crystal & symmetry & case & method & remark & result \\
\hline
4H-carborundum & - & carbon–vacancy complex (C$_{Si}$–Vac$_{Si}$), hk configuration on the Si sublattice, M = 0 μB (q = 0) and 1 μB (q = -1), metastable geometry in the -1 charge state & HSE06 & the spin is unsure; may be a broken-symmetry spin state; such values missed their lab check & emission FWHM at 0 K for electron capture in charge state 0 0.32 eV; PL band width W(0 K) for hole capture by the -1 state 0.37 eV \\
C & Fd-3m & vacancy of C next to interstitial H, net spin 1 μB at charge 0 and 2 μB at charge -1 & r2SCAN & may be a broken-symmetry spin state; such values missed their lab check & emission FWHM at 0 K for electron capture in charge state 0 0.21 eV; PL band width W(0 K) for hole capture by the -1 state 0.23 eV \\
baddeleyite-type hafnium(IV) oxide & - & titanium–vacancy complex (Ti$_{Hf}$–Vac$_{O}$), O sublattice position coordinated by 3 Hf atoms, mean separation 2.08 Å, total spin magnetization 2 μB (charge state 0), 1 μB (charge state -1), metastable state of the -1 defect & DD-r2SCAN & such values missed their lab check & emission FWHM at 0 K for electron capture in charge state 0 0.44 eV \\
elemental silicon & - & substitutional oxygen impurity (O$_{Si}$), N↑ − N↓ equivalent to 0 μB at q = 0 and 1 μB at q = -1 & HISS & it has rearranged away from the named sites; a lower electronic state was found; such values missed their lab check & emission FWHM at 0 K for electron capture in charge state 0 0.14 eV; PL band width W(0 K) for hole capture by the -1 state 0.11 eV \\